hybrid DFT (HSE06) gives CaMg2MnSe4 [Fmmm] a ΔH_f of -1.47 eV per atom.